DFT results

Q: What does r2SCAN meta-GGA give for NaLuS2 (R-3m) (remark: without LO-TO splitting)?
A: The highest-frequency Γ mode without LO–TO splitting is 290 cm⁻¹.

Q: What does r2SCAN+rVV10 give for BaLaAgSe2S (#63) (remark: without LO-TO splitting)?
A: The highest-frequency Γ mode without LO–TO splitting is 265 cm⁻¹.